harmonic transition-state theory on r2SCAN+rVV10//rev-vdW-DF2 predicts that the reaction Ir(Me-amd)(CO)2* → Ir(Me-amd)(CO)* + CO* on Ir(111) precovered with 7.4 Si per nm² (1.61 nm² cell, Me-amd: N,N'-dimethylacetamidinate) (remark: the same calculation in rev-vdW-DF2 missed its lab check on clean surfaces' barriers; the barrier may be far too high, as the path may not begin at the reactant's lowest pose; may be too fast, as any rise to the separated fragments isn't counted) has a log10 of the reaction probability per incident gas molecule at 300 °C of 0.0. harmonic transition-state theory on r2SCAN+rVV10//rev-vdW-DF2 predicts that the reaction Mo(N(CH3)2)4* → Mo(CH3NCH2)(N(CH3)2)3* + H* on Mo(110) precovered with 9.1 NH per nm² (1.75 nm² cell) (remark: the same calculation in rev-vdW-DF2 missed its lab check on clean surfaces' barriers; the layer has a lower arrangement that the search missed; the layer rearranges into a higher form than its reference, and a lower one may exist; may be too fast, as any rise to the separated fragments isn't counted) has a log10 of the reactive sticking coefficient at 300 °C, neglecting site blocking by the layer of -0.1. harmonic transition-state theory on r2SCAN+rVV10//rev-vdW-DF2 gives the reaction Ru(EtCp)(dmpd)* → Ru(dmpd)* + (EtCp)* on Ru(0001) precovered with 7.5 CO per nm² (1.59 nm² cell, dmpd: 2,4-dimethylpentadienyl) (remark: the same calculation in rev-vdW-DF2 missed its lab check on clean surfaces' barriers; a lower path may have been missed; any barrier to entering the layer is left out; the saddle is mainly another motion than the bond's breaking; may be too fast, as any rise to the separated fragments isn't counted) a log10 of the reactive sticking coefficient at 300 °C, neglecting site blocking by the layer of 0.0. harmonic transition-state theory on r2SCAN+rVV10//rev-vdW-DF2 gives the reaction RhCl(PF3)2* → Rh(PF3)2* + Cl* on Rh(211) precovered with 7.9 CH3 per nm² (1.78 nm² cell) (remark: the same calculation in rev-vdW-DF2 missed its lab check on clean surfaces' barriers; the barrier may be too high, as the path starts above the reactants' lowest state; the saddle has no imaginary mode on a rigid slab; the layer rearranges into a higher form than its reference, and a lower one may exist; the search may have missed a lower arrangement of the layer; the slab's lower magnetic state isn't used; may be too fast, as any rise to the separated fragments isn't counted) a log10 of the reactive sticking coefficient at 300 °C, neglecting site blocking by the layer of -0.1.